Simulation summary

GGA-PBE gives zinc-blende SiGe [F-43m] a reciprocal of the direction-averaged inverse hole effective mass of 0.131 m0.
LDA gives GaB2N2P [I-4m2] (+3.6% biaxial strain in the (001) plane) a reciprocal of the direction-averaged inverse hole effective mass of 0.360 m0, an E_strain of 29.04 meV/atom and an average of the two in-plane principal stresses (tension taken as positive) of 13.27 GPa.
PBE+D3 predicts that LiInO2 [I41/amd] (-1% biaxial strain in the (001) plane) has a reciprocal of the direction-averaged inverse hole effective mass of 1.305 m0, an E_strain of 1.622 meV/atom and an average of the two in-plane principal stresses (tension taken as positive) of -2.192 GPa.
GLLB-SC predicts that rhombohedral gallium trifluoride (remark: doubtful) has a reciprocal of the direction-averaged inverse hole effective mass of 5.492 m0.
WC predicts that rock-salt barium telluride [Fm-3m] (-0.75% uniaxial strain along [110]) has a reciprocal of the direction-averaged inverse hole effective mass of 0.369 m0.
In experiments on unstrained InP (F-43m), the hole mass is 0.4 m_e (298 K). RPBE gives cubic indium(III) phosphide [F-43m] (-1.5% biaxial strain in the (001) plane) a reciprocal of the direction-averaged inverse hole effective mass of 0.100 m0, an E_strain of 3.420 meV/atom and an average of the two in-plane principal stresses (tension taken as positive) of -1.312 GPa.
MS2 gives SrMg2N2 [P-3m1] a reciprocal of the direction-averaged inverse hole effective mass of 0.507 m0.
GGA-PBE predicts that Al3AsSb2 [I-4m2] has a reciprocal of the direction-averaged inverse hole effective mass of 0.171 m0.
GLLB-SC gives zinc-blende BP [F-43m] a reciprocal of the direction-averaged inverse hole effective mass of 0.282 m0.
Experiment gives unstrained CdSe (P63mc) a hole mass of 0.6 m_e. GLLB-SC gives zinc-blende CdSe [F-43m] (+1% biaxial strain in the (001) plane) a reciprocal of the direction-averaged inverse hole effective mass of 0.237 m0.
LDA gives rock-salt calcium sulphide (at 1 GPa) a reciprocal of the direction-averaged inverse hole effective mass of 0.441 m0.
LDA (VWN) predicts that ScInN2 [R3m] (at 10 GPa) has a reciprocal of the direction-averaged inverse hole effective mass of 0.966 m0.
PBE+D4 predicts that Ga2AlPAs2 [I-4m2] has a reciprocal of the direction-averaged inverse hole effective mass of 0.173 m0.
In the lab, ZnO (P63mc) shows a hole mass of 0.59 m_e (wurtzite, single value). WC predicts that wurtzite zinc(II) oxide [P63mc] has a reciprocal of the direction-averaged inverse hole effective mass of 0.455 m0.
GGA-PBEsol predicts that ScB3N4 [P-43m] has a reciprocal of the direction-averaged inverse hole effective mass of 1.589 m0.
LDA predicts that w-boron nitride [P63mc] has a reciprocal of the direction-averaged inverse hole effective mass of 0.702 m0.
optB86b-vdW predicts that rock-salt strontium sulphide has a reciprocal of the direction-averaged inverse hole effective mass of 0.521 m0.
GFN1-xTB (tight binding) predicts that cubic BAs [F-43m] (+4.5% uniaxial strain along [111], other dimensions held) has a reciprocal of the direction-averaged inverse hole effective mass of 0.214 m0, an E_strain of 27.26 meV/atom and an applied uniaxial stress (σ > 0 for tension) of 14.11 GPa.
Experimentally, C (diamond, Fd-3m) has a hole mass of 1.1 m_e (single crystal, 1e+16 carriers per cm³, 300 K, type IIb, p-type, optical). r²SCAN predicts that C [Fd-3m] (-0.8% biaxial strain in the (001) plane) has a reciprocal of the direction-averaged inverse hole effective mass of 0.317 m0, an E_strain of 3.170 meV/atom and an average of the two in-plane principal stresses (tension taken as positive) of -9.936 GPa.
r²SCAN predicts that TiSiC2 [P-4m2] has a reciprocal of the direction-averaged inverse hole effective mass of 1.225 m0.
GGA-PBEsol predicts that normal spinel magnesium aluminum oxide (-3% uniaxial strain along [001]) (remark: doubtful) has a reciprocal of the direction-averaged inverse hole effective mass of 7.010 m0.
In the lab, ZnS (sphalerite, F-43m) at ambient pressure shows a shear modulus of 31.5 GPa (298 K, isotropic average). In the lab, ZnS (zinc blende, F-43m) at ambient pressure shows a C12 of 62.7 GPa. In the lab, ZnS (zincblende, F-43m) at ambient pressure shows a hole mass of 0.59 m_e (300 K), a Young's modulus of 75 GPa and a C11 of 101 GPa. GGA-PBEsol predicts that zinc-blende ZnS [F-43m] (at 12 GPa) has a reciprocal of the direction-averaged inverse hole effective mass of 0.363 m0, a Hill shear modulus of 30.81 GPa, an E_Hill of 85.66 GPa, an elastic tensor component C11 of 152.9 GPa and an elastic tensor component C12 of 118.7 GPa.
GGA-PBEsol gives InAl2N3 [I-4m2] (remark: doubtful) a reciprocal of the direction-averaged inverse hole effective mass of 0.496 m0.
GGA-PBE gives ScAlN2 [R3m] (+1% uniaxial strain along [1-100]) (remark: doubtful) a reciprocal of the direction-averaged inverse hole effective mass of 2.179 m0.